| Formula | Symmetry | System | Functional | Remark | Result |
|---|---|---|---|---|---|
| gas-phase reaction WCl4 + SiH4 → WHCl3 + SiH3Cl | - | - | PBE0-D3(BJ) | not checked against measurements | reaction enthalpy change, ΔH_rxn (298 K) 23.0 kJ mol⁻¹; ΔS_rxn at 298 K and 1 bar 28 J/(mol K) |
| conversion of surface-bound AlH(N(CH₃)₂) to surface-bound Al(N(CH₃)₂) plus one H adatom on the aluminum/iridium-terminated (110) face of IrAl | - | - | harmonic transition-state theory on RPBE//rev-vdW-DF2 | - | log₁₀(k_−1/s⁻¹), reverse step, per site with θ = 1 for each reacting adsorbate, T = 300 °C 11.0 |
| HfO₂ with an amorphous structure | - | one Ar atom, bottleneck geometry for a single cell: centre to nearest atom of the empty glass 1.43 Å, ring composition 5 Hf and 5 O, shortest guest–glass separation Ar···O 2.46 Å | rev-vdW-DF2 on r²SCAN+rVV10 geometries | not checked against measurements; a learned potential made the glass; bonds of the glass change | permeation barrier (highest point on the lowest-barrier path through the glass, relative to the free gas) 5.09 eV; diffusion barrier (highest point on the lowest-barrier path through the glass, relative to the lowest-energy site) 4.16 eV |
| a shorted capacitor of polar (Pca21) Hf0.5Zr0.5O2 (001) between Mo(110) electrodes | - | 8 cation planes thick, ordered alloy, bcc Mo strained to fit the film, abrupt single-domain model, polarization counted from cubic fluorite, with Ti in place of all the outermost cations at its top interface, polarized toward the top interface, planes counted from the interface that the polarization points away from | r²SCAN+rVV10 | not checked against measurements | electronic density of states D(EF) in cation layer 7 0.012 per eV per cation; electronic density of states D(EF) in cation layer 8 0.40 per eV per cation |
| cubic Mo₃Si | Pm3̄n | vacancies created by randomly removing Mo atoms, c = 12.0/100 per lattice site, or 16% relative to Mo sites only | DFT-PBEsol | - | mass per unit volume 8.28 g cm⁻³; (V − V_perfect)/V_perfect at equal number of lattice sites (uncertainty ≥ 0.5 pp) -5.1 % |
| Rh(C₂H₅)F₃ on Al/Rh-terminated RhAl(110) | - | - | r²SCAN+rVV10//rev-vdW-DF2 | the same calculation in rev-vdW-DF2 missed its lab check | reaction energy to form it from solid rhodium and gaseous CH₄, HF and H₂ -0.33 eV |
| α-cristobalite SiO2(101) with 4.9 single silanols per nm² | - | etch step (*O)2(*S)SiF + HF(g) + H2O(g) → (*O)(*S)SiF2 + *OH + H2O(g) (HF breaking the Si-O back bond, with H2O as the proton's relay; S in place of one of the site's O neighbours), 1.63 nm² cell | rev-vdW-DF2//r²SCAN+rVV10 | not checked against measurements; a better way to the gas may need less | desorption energy of the product molecule 0.37 eV |
| the gas-phase ligand exchange IrF6 + Al(CH3)2Cl → IrClF5 + Al(CH3)2F | - | - | ωB97M-V//ωB97X-D3(BJ) | not checked against measurements; strong spin-orbit coupling is left out | enthalpy change from reactants to products at 298 K -52.7 kJ mol⁻¹; reaction Gibbs free energy (T = 100 °C, p = 1 bar) -59.6 kJ mol⁻¹; reaction Gibbs free energy (T = 200 °C, p = 1 bar) -61.4 kJ mol⁻¹; reaction Gibbs free energy (T = 300 °C, p = 1 bar) -63.3 kJ mol⁻¹; reaction Gibbs free energy (T = 400 °C, p = 1 bar) -65.2 kJ mol⁻¹ |
| In-Ga-Zn oxide (amorphous, 2:1:2 metal atomic ratio) | - | O atom (bonded to 3 In; 3.05 Å from the defect) at interstitial H (charge -1; as H on metal; nearest metals Zn at 1.6 Å, In at 2.0 Å, Zn at 2.8 Å, Zn at 3.5 Å and Zn at 3.6 Å) | DFT (r2SCAN) | not checked against measurements; a learned potential made the glass; usually not the lowest form at this charge; without the cell's charged background, about 0.2 eV higher per unit of positive charge; with the core hole its sign may differ | O 1s binding energy shift in the initial-state approximation, relative to the O mean in the pristine film -0.49 eV; initial-state ΔBE(O 1s) vs. the same atom without the defect -0.02 eV |
| second transition state in the aqueous cleavage of the Ge-Ge bond of Ge(GeH3)2(OH)-GeH3 (a cluster model of germanium) by HF | - | 3 further explicit waters, etchant at 1 mol/L, direct path with no adduct; at this point: H transfer | B3LYP-D4/C-PCM | - | germanium–germanium separation along the bond to the leaving group 4.662 Å; magnitude of the imaginary wavenumber 713 cm-1 |
| bare Cu(111) | - | reaction [C2H3O2]* + HfCp2Cl2 → Cl* + [C2H3O2]Hf(C5H5)2Cl* (HfCp2Cl2 = dichlorobis(cyclopentadienyl)hafnium) at a full inhibitor layer of acetic acid (bound by AcOH → C2H3O2* + ½ H2; 6.7 per nm²), 1.48 nm² cell, gas at 10 Pa | transition-state theory on r²SCAN+rVV10 | not checked against measurements; a higher saddle may lie on the way; a surface atom is drawn up, over an unknown barrier; an unconfirmed saddle; with estimated vibrations | Arrhenius Ea of the reaction from the adsorbed state at 250 °C 1.30 eV; lg(A/s⁻¹) for the forward reaction of the adsorbed reactant, T = 250 °C 12.6; decadic logarithm of the rate coefficient in s⁻¹ for reaction out of the adsorbed state at 250 °C 0.1; decadic logarithm of the reverse reaction rate constant, k in s⁻¹, at 250 °C 10.7; base-10 logarithm of the per-site forward rate in s⁻¹ at 250 °C, assuming no reverse reaction -10.5 |
| tetragonal (P42/nmc) HfO₂ doped with 9.38 at.% Ce (cation basis) | - | zero external stress, random alloy modelled by one Hf₂₉Ce₃O₆₄ SQS | r²SCAN+rVV10 | this method missed its lab check; functionals disagree widely | mean static dielectric constant at fixed strain 63.7; lowest principal clamped static permittivity ε^S 19.5; intermediate principal static dielectric constant at constant strain 79.3; largest eigenvalue of the static dielectric tensor at fixed strain 92.3 |
| a-InGaZnO₄ at a low density of 4.75 g/cm³ | - | O atom (neighbours Ga at 1.80 Å (which has 4 O), Zn at 1.90 Å (4 O), Zn at 2.01 Å (4 O); 1.72 Å from the defect) at an O vacancy (charge +2; the missing O was bonded to 1 In, 1 Ga and 1 Zn; nearest metals Zn at 1.7 Å, In at 2.3 Å, Ga at 2.3 Å, Ga at 3.3 Å and Zn at 3.5 Å) | LAK on r²SCAN geometries | such values missed their lab check; a learned potential made the glass | C_Q(¹⁷O) 4.97 MHz; EFG tensor asymmetry 0.73 |
| pristine rutile TiO₂(110) after adsorption of 2.6 HBr/nm² | - | reaction HBr(g) → HBr(surface, split or whole), surface unit cell of 1.15 nm² | RPBE//r²SCAN+rVV10 | not checked against measurements; sensitive to the slab's thickness | coverage-averaged reaction energy, 0 → this coverage -0.54 eV; mean ΔE_rxn from 1.7 nm⁻² up to this coverage -0.26 eV |
| the reaction 1/2 [RhCl(CO)2]2(g) + 1/4 N2H4(g) → Rh(s) + 2 CO(g) + 1/4 N2(g) + HCl(g) | - | - | r²SCAN+rVV10//rev-vdW-DF2 | this method missed its lab check, putting depositions too far uphill | ZPE-uncorrected reaction energy (electronic energies only) 1.73 eV; Gibbs reaction energy at 200 °C, all gases at 1 bar each -0.15 eV; Gibbs reaction energy at 300 °C, all gases at 1 bar each -0.49 eV; Gibbs reaction energy at 400 °C, all gases at 1 bar each -0.83 eV |
| interstitial O near the interface of amorphous HfO2 on amorphous InGaZn4O7 | - | 2.8 Å into the amorphous InGaZn4O7 from interface 1, bonded to 1 In + 1 O + 1 Zn at charge +1, bonded to 1 Ga + 3 Zn at charge -2, Fermi level at the VBM of amorphous InGaZn4O7, against O2 molecules | hybrid DFT (HSE06) | one site in one model; the defect moves or rebonds away from this site; its depth differs with its charge; not checked against measurements | defect formation energy E_f for q = -1 3.10 eV |